{"compound": "Si4TeS2", "space_group": "Pmn2_1, #31", "system": "temperature: 900, bands: hse06, carriers: holes, doping: 19", "method": "r²SCAN's bands fitted to HSE06's (with spin-orbit coupling)", "band gap of the bands used, in HSE06 with spin-orbit coupling [eV]": 0.77}
{"compound": "wurtzite InN", "space_group": "P63mc", "system": "(10-10) surface", "method": "r2SCAN meta-GGA", "surface energy [J/m2]": 1.45}
{"compound": "manganese(II) fluoride", "space_group": "Pca2_1, #29", "method": "r²SCAN+U, at 0 K, by one route", "spontaneous polarisation [μC/cm²]": 21.4}
{"compound": "Cs2Rb3NaTa2O8", "space_group": "R3, #146", "system": "(11-20) surface", "method": "r2SCAN meta-GGA", "surface energy [J/m2]": 0.16}
{"compound": "LiGaAl2O5", "space_group": "Ima2, #46", "method": "r2SCAN meta-GGA", "energy of formation [eV/atom]": -2.69}
{"compound": "columbite-type magnesium metavanadate", "method": "HSE06 hybrid DFT", "calculated least direct gap [eV]": 3.78, "density [g/cm³]": 4.09, "energy above competing phases [meV/atom]": 76}
{"compound": "Ru4GaGe3", "space_group": "R3, #146", "method": "r²SCAN+rVV10", "bulk modulus [GPa]": 205}
{"compound": "samarium disulfide", "space_group": "C2/m, #12", "system": "temperature: 300", "method": "Boltzmann equation in PET-OMat, on a structure that the potential relaxed and DFT didn't", "share of the lattice thermal conductivity that is tunnelling between modes at 300 K by the Boltzmann equation in a learned potential [%]": 1.76, "share of the heat-carrying phonons' scattering that is by four-phonon collisions at 300 K by the Boltzmann equation in a learned potential [%]": 4.9, "free path beyond which half of the heat is carried at 300 K by the Boltzmann equation in a learned potential [nm]": 36.8, "lattice thermal conductivity along a at 300 K by the Boltzmann equation in a learned potential [W/(m K)]": 6.76, "lattice thermal conductivity along b at 300 K by the Boltzmann equation in a learned potential [W/(m K)]": 5.19, "lattice thermal conductivity along c at 300 K by the Boltzmann equation in a learned potential [W/(m K)]": 5.22}
{"compound": "Ag2ZnGeS4", "space_group": "P-42m, #111", "method": "r2SCAN meta-GGA", "shear modulus [GPa]": 20, "Young's modulus [GPa]": 56}
{"compound": "Mg3NiO4", "space_group": "P4/mmm, #123", "system": "temperature: 300, grain: 20", "method": "Boltzmann equation in PET-OMat, on a structure that the potential relaxed and DFT didn't", "share of the lattice thermal conductivity that is tunnelling between modes at 300 K by the Boltzmann equation in a learned potential [%]": 2.04, "share of the heat-carrying phonons' scattering that is by four-phonon collisions at 300 K by the Boltzmann equation in a learned potential [%]": 6.7, "free path beyond which half of the heat is carried at 300 K by the Boltzmann equation in a learned potential [nm]": 77.4, "lattice thermal conductivity along a at 300 K by the Boltzmann equation in a learned potential [W/(m K)]": 26.00, "lattice thermal conductivity along b at 300 K by the Boltzmann equation in a learned potential [W/(m K)]": 26.00, "lattice thermal conductivity along c at 300 K by the Boltzmann equation in a learned potential [W/(m K)]": 22.96}
{"compound": "Pt2TiO6", "space_group": "Pbcn, #60", "method": "r²SCAN+U", "density [g/cm³]": 9.28, "energy above competing phases [meV/atom]": 33}
{"compound": "Sc3As2Te", "space_group": "P-3m1, #164", "system": "spin-orbit: if heavy", "method": "the Boltzmann equation for a metal (on r²SCAN's electron-phonon coupling, with PBEsol's spin-orbit correction)", "phonon-limited resistivity at 300 K [μΩ cm]": 19.54, "phonon-limited resistivity at 300 K along the best direction in r2SCAN, with any correction for spin-orbit coupling [μΩ cm]": 14.84, "ratio of the highest to the lowest resistivity by direction in r2SCAN, with any correction for spin-orbit coupling": 3.60, "mean free path of electrons at 300 K in r2SCAN, with any correction for spin-orbit coupling [nm]": 14.0, "Drude lifetime of the electrons at 300 K in r2SCAN, with any correction for spin-orbit coupling [fs]": 24.2, "resistivity at 300 K of a square wire 8 nm wide in r2SCAN, with any correction for spin-orbit coupling [μΩ cm]": 37.1}
{"compound": "CuAlOTe", "space_group": "P4/nmm, #129", "method": "Meep, on r²SCAN", "wire-grid extinction ratio at 365 nm [dB]": 17.4, "wire-grid transmittance at 365 nm [%]": 63}
{"compound": "BeSiS3", "space_group": "C222", "method": "r²SCAN+rVV10", "energy of formation [eV/atom]": -0.89}
{"compound": "Rb12Th6Se19", "space_group": "P1", "method": "the Bethe-Salpeter equation (on r²SCAN's bands)", "binding energy of the lowest singlet exciton by the Bethe-Salpeter equation [eV]": 1.147, "separation of the lowest singlet from the first that isn't dark [meV]": 992, "height of the lowest singlet exciton above the lowest triplet [meV]": 416.2}
{"compound": "Zr3SnO8", "space_group": "P2, #3", "method": "a calculation of effective masses (r²SCAN on HSE06's structure, without spin-orbit coupling)", "holes' distance to the next band at their edge [eV]": 0.21}
{"compound": "Zn4SiO6", "space_group": "P2_1, #4", "method": "GLLB-SC", "calculated band gap in GLLB-SC [eV]": 3.93}
{"compound": "BaMg4Ag", "space_group": "Pmma", "method": "r2SCAN meta-GGA", "shear modulus [GPa]": 14, "Young's modulus [GPa]": 37}
{"compound": "Cu4Mn13Al11Te32", "space_group": "P-4", "method": "r²SCAN+rVV10", "remark": "the magnetic order is undecided", "largest atomic moment [μB]": 4.35, "magnetisation [T]": 0.09, "size of the spin polarisation at Fermi level [%]": 87, "lead of parallel spins over the best other order [meV per magnetic atom]": -71}
{"compound": "CaAl2CO2", "space_group": "P-3m1, #164", "method": "r2SCAN meta-GGA", "energy of formation [eV/atom]": -2.02}
{"compound": "cubic BaTiO3", "space_group": "Pm-3m", "system": "wavelength: 248", "method": "HSE06 hybrid DFT", "refractive index at 248 nm on HSE06's bands": 2.78, "birefringence at 248 nm on HSE06's bands": 0.000}
{"compound": "BiAsO3", "space_group": "P2_1/c, #14", "method": "HSE06+D3", "calculated least direct gap [eV]": 4.10, "density [g/cm³]": 7.54}
{"compound": "La4C3", "space_group": "I-43d, #220", "method": "r2SCAN meta-GGA", "net moment [μB/atom]": 0.00}
{"compound": "Cu2In6O5Br5", "space_group": "Pmmn, #59", "method": "r2SCAN meta-GGA", "density [g/cm³]": 5.53, "energy above competing phases [meV/atom]": 58, "cohesive energy [eV/atom]": 3.58, "states at Fermi level [per eV per atom]": 0.07}
{"compound": "SrY3Te4", "space_group": "Pm-3m, #221", "method": "r2SCAN meta-GGA", "contrast of the reflectance between polarisations at 555 nm [points]": 0}
{"compound": "Hf2CdC", "space_group": "P63/mmc", "method": "r2SCAN meta-GGA", "net moment [μB/atom]": 0.00}
{"compound": "lanthanum borogermanate", "space_group": "P3_1, #144", "method": "HSE06 hybrid DFT", "calculated least direct gap [eV]": 6.10}
{"compound": "Ga3AsS3", "space_group": "Pmn2_1, #31", "method": "r²SCAN+rVV10", "lattice thermal conductivity along a at 300 K by the Boltzmann equation in r2SCAN [W/(m K)]": 18.27, "lattice thermal conductivity along b at 300 K by the Boltzmann equation in r2SCAN [W/(m K)]": 4.76, "lattice thermal conductivity along c at 300 K by the Boltzmann equation in r2SCAN [W/(m K)]": 9.09, "free path beyond which half of the heat is carried at 300 K by the Boltzmann equation in r2SCAN [nm]": 88.1, "mean lattice thermal conductivity with one isotope of each element at 300 K by the Boltzmann equation in r2SCAN [W/(m K)]": 10.87, "share of the heat-carrying phonons' scattering that is by four-phonon collisions at 300 K by the Boltzmann equation in r2SCAN [%]": 12.3}
{"compound": "rhombohedral germanium selenide", "system": "temperature: 600, bands: hse06, carriers: holes, doping: 19", "method": "phonons at Γ and the response to a field (r²SCAN+rVV10)", "static permittivity, as AMSET was given it": 59.1, "polar phonon's effective energy [meV]": 23}
{"compound": "AlB2-type BaGa2", "method": "r²SCAN+rVV10", "energy of formation [eV/atom]": -0.58}
{"compound": "FeInF5", "space_group": "C2/c", "method": "r²SCAN+U", "energy of formation [eV/atom]": -2.67}
{"compound": "Nb11Tc6H", "space_group": "I-4m2", "method": "r2SCAN meta-GGA", "net moment [μB/atom]": 0.00}